Computed values

Q: What does GGA-PBEsol give for La2Pd4GaAl3 (P-4m2)?
A: The mean atomic volume is 19.2 Å3/atom.

Q: What does GGA-PBEsol give for Y₄SiGeTe₂ (Imma, #74) (Imma order with 62% unlike pairs)?
A: The mean atomic volume is 26.2 Å3/atom.